Computed values

| compound | symmetry | case | theory | E_f [eV atom⁻¹] | measured |
|---|---|---|---|---|---|
| Fe3RhB2 | Fmm2 | - | r2SCAN | -0.23 | - |
| MnO₂ | P4₂/m | - | r2SCAN+U | -1.81 | MnO2 (phase not stated): formation enthalpy = -520.1 kJ/mol (298 K) |
| SrP₂O₆ | Fdd2 | - | HSE06 | -2.62 | SrP2O6 (phase not stated): formation enthalpy = -587.5 kcal/mol (derived from vapour pressure data, Knudsen effusion) |
| BeCuTl₂F₆ | P1̄ | - | r2SCAN | -2.37 | - |
| PbAsF₇ | C2/m | - | r2SCAN+rVV10 | -2.41 | - |
| MnLa₃N₅ | I4/mcm | - | PBE | -1.05 | - |
| Au₂SiS₄ | P2/c | - | r2SCAN+rVV10 | -0.29 | - |
| FeLuCaO₄ | P4/nmm | - | r2SCAN+U | -2.85 | - |
| V₃TaO₆ | R3 | - | r2SCAN+U | -2.65 | - |
| Cs2LiV3F12 | R-3m | - | r2SCAN+U | -3.23 | - |
| Ni16N3 | R-3m | - | r2SCAN | 0.09 | - |
| CaC₂ | R3̄m | - | r2SCAN | -0.09 | CaC2 (I4/mmm): formation enthalpy = -62.7 kJ/mol (298 K) |
| Pd₄Rb₇O₈ | C2/m | - | r2SCAN | -1.06 | - |
| tetragonal TlSe | - | - | r2SCAN | -0.38 | formation enthalpy = -61 kJ/mol (α, 298.15 K, electrochemical cell) |
| WAlO₄ | Pmmm | - | r2SCAN | -2.46 | - |
| Gd2BiO2 | I4/mmm | - | r2SCAN | -2.87 | - |
| tetragonal CaSiO₃ perovskite | I4/mcm | - | PBE | -2.77 | CaSiO3 (pseudo-wollastonite): formation enthalpy = -377.4 kcal/mol, or -3.273 eV/atom |
| SnPt₈Gd | P4/m | - | PBE | -0.41 | - |
| PrOs4B4 | P42/n | - | PBE | -0.36 | - |
| HfRhPd2 | P4/mmm | - | r2SCAN | -0.82 | - |
| V₂LiBr₆ | Fdd2 | - | r2SCAN+U | -1.23 | - |
| Cr2Ir3 | P-3m1 | no spin | r2SCAN | 0.01 | - |
| NdLi₃Sb₂ | P3̄m1 | - | PBE | -0.86 | - |
| NiMg₂Sc₃Si₃ | Amm2 | - | r2SCAN | -0.64 | - |
| Mo₂MnI₈ | C2/m | - | r2SCAN+U+rVV10 | -0.48 | - |
| AlAu₂Ir₂Mn₆ | I4/mmm | - | r2SCAN | -0.43 | - |
| AgSbO₃ | C2/m | - | r2SCAN | -1.14 | - |
| HgCsSe | Cm | - | HSEsol | -0.75 | - |
| Na2S | C2/c | - | r2SCAN | -1.18 | Na2S (Fm-3m): formation enthalpy = -373.2 kJ/mol (298 K) |
| PtAg₂I₆ | P3̄1m | - | r2SCAN+D4 | -0.21 | - |
| Al₃AuZr₂ | P6₃/mmc | - | r2SCAN | -0.69 | - |
| PbO₂ | P6̄2m | - | PBE | -0.54 | PbO2 (P42/mnm): formation enthalpy = -276.65 kJ/mol (298 K) |